| compound | space group | system | theory | remark | electron band mass [m0] | experimental value |
|---|---|---|---|---|---|---|
| KSbTe$_{2}$ | No. 160 | - | HSE06 | - | 0.16 | - |
| Cs$_{2}$Na$_{2}$HfS$_{4}$ | No. 21 | - | r2SCAN | - | 0.53 | - |
| Ti2Si5C7 | R3m | -0.75% biaxial strain in the (0001) plane | r2SCAN | - | 0.53 | - |
| LuBiO$_{3}$ | No. 161 | - | HSE06 | - | 0.65 | - |
| Sc$_{3}$GaSe$_{3}$S$_{3}$ | No. 146 | - | PBEsol | - | 0.89 | - |
| YAB (YAl$_{3}$B$_{4}$O$_{12}$) | No. 155 | P = 16 GPa | GLLB-SC | - | 1.88 | - |
| MgHgZn$_{2}$TeSe$_{3}$ | No. 8 | under biaxial strain of +3% in the (001) plane, other dimensions fixed | r2SCAN | - | 0.11 | - |
| K$_{4}$WO$_{5}$ | No. 79 | - | PBEsol | - | 0.73 | - |
| NaCu$_{2}$VS$_{4}$ | No. 111 | uniaxial [110] strain of -1.2% | TM | doubtful | 3.11 | - |
| C3H6N10O3 | P1 | - | r2SCAN+D3(BJ) | doubtful | 6.09 | - |
| In$_{7}$GaSe$_{4}$S$_{4}$ | No. 156 | uniaxial [0001] strain of +0.75% | r2SCAN+D3(BJ) | - | 0.19 | - |
| KClF$_{6}$ | No. 166 | under biaxial strain of +1.6% in the (11$\bar{2}$0) plane | HSE06 | doubtful: two programs disagree under PBEsol | 1.81 | - |
| BiAs5Se6Te3 | P3m1 | - | optB88-vdW | - | 0.10 | - |
| SrLu2HfO6 | R-3 | +2% biaxial strain in the (0001) plane, other dimensions held | PBEsol | - | 0.42 | - |
| Hf$_{4}$IrRh$_{3}$As$_{4}$ | No. 215 | - | PBEsol | doubtful: the gap is so narrow that the bands may be inverted | 0.11 | - |
| Cd5Hg2S7 | R3m | - | PBEsol | - | 0.05 | - |
| WSe$_{2}$ | No. 187 | strained +3.6% in shear between [11$\bar{2}$0] and [1$\bar{1}$00] | r2SCAN+rVV10 | doubtful | 0.54 | - |
| C$_{2}$H$_{6}$Zn | No. 14 | - | mTASK | - | 1.28 | - |
| In$_{3}$Al$_{3}$P$_{4}$As$_{2}$ | No. 156 | under biaxial strain of +3% in the (0001) plane | MS0 | - | 0.11 | - |
| davemaoite (CaSiO$_{3}$) | No. 221 | P = 3 GPa | N12 | - | 0.43 | - |
| B$_{2}$S$_{2}$O$_{9}$ | No. 5 | under biaxial strain of +1.5% in the (001) plane, other dimensions fixed | r2SCAN+rVV10 | - | 0.61 | - |
| In3Al2P5 | R3m | -3% biaxial strain in the (11-20) plane, other dimensions held | optPBE-vdW | - | 0.40 | - |
| Li$_{2}$BrI | No. 123 | - | LDA | - | 0.33 | - |
| Rb$_{2}$LaInO$_{4}$ | No. 10 | - | N12-SX | - | 0.35 | - |
| Ga$_{3}$Al$_{5}$PAs$_{7}$ | No. 160 | P = 3 GPa | PBEsol+D3 | - | 0.33 | - |
| TaIrCuIn | No. 216 | - | PBEsol | doubtful: the gap is so narrow that the bands may be inverted | 1.19 | - |
| coesite (SiO$_{2}$) | - | under biaxial strain of +0.8% in the (010) plane | N12 | - | 0.51 | SiO2 (amorphous): electron mass 0.5 m_e (film, tunnelling effective mass, thermally grown thin oxide, Fowler-Nordheim tunnelling) |
| scheelite LuNbO4 | I41/a | +2.4% biaxial strain in the (001) plane, other dimensions held | HSE06 | - | 2.09 | - |
| BaSrCl$_{4}$ | No. 123 | under biaxial strain of +0.8% in the (110) plane | mBJ | doubtful | 0.99 | - |
| S | No. 14 | uniaxial [001] strain of -1.2% | rev-vdW-DF2 | - | 0.78 | - |
| MgK$_{2}$SnS$_{4}$ | No. 111 | - | OFR2 | - | 0.35 | - |
| Ca$_{3}$OTe$_{2}$ | No. 164 | - | PBEsol | - | 0.38 | - |